crystal, system, method, remark, segregation energy from bulk Si [eV], dopant-induced potential step at the SiO₂/Si interface (positive when SiO₂ bands rise relative to Si) [eV]
"Te segregated at the SiO₂/Si(001) interface on the Si site, roughened interface model", 0.42 x 10^14 cm^-2, r2SCAN, an idealized interface; this method failed its lab check, -1.68, 0.01